{"formula": "CoF4 (cobalt(IV) fluoride)", "sg": "No. 15", "xc": "r2SCAN+U", "formation enthalpy [eV per atom]": -1.7}
{"formula": "(ClO2)IrF6", "sg": "No. 59", "xc": "r2SCAN+rVV10", "formation enthalpy [eV per atom]": -1.1}
{"formula": "Na2HgO2", "sg": "Fddd", "xc": "r²SCAN", "formation enthalpy [eV per atom]": -1.1}
{"formula": "Mn2RhO6", "sg": "No. 12", "xc": "LDA", "formation enthalpy [eV per atom]": -1.6}
{"formula": "MoReN", "sg": "P3m1", "xc": "r²SCAN", "formation enthalpy [eV per atom]": -0.2}
{"formula": "Np2Ru2Sn", "sg": "No. 127", "xc": "r²SCAN", "formation enthalpy [eV per atom]": -0.4}
{"formula": "NaRhSb", "sg": "P4/nmm", "xc": "r²SCAN", "formation enthalpy [eV per atom]": -0.5}
{"formula": "SrAu2Si2", "sg": "No. 139", "xc": "GGA-PBE", "formation enthalpy [eV per atom]": -0.5}
{"formula": "Li3Fe2MoO6", "sg": "No. 12", "xc": "r²SCAN", "formation enthalpy [eV per atom]": -1.9}
{"formula": "Mn3In", "sg": "No. 139", "xc": "r²SCAN", "formation enthalpy [eV per atom]": 0.0}
{"formula": "BaSm2ZnO5", "sg": "No. 62", "xc": "HSE06", "formation enthalpy [eV per atom]": -2.9}
{"formula": "TlAuTe", "sg": "No. 194", "xc": "r2SCAN+rVV10", "formation enthalpy [eV per atom]": -0.2}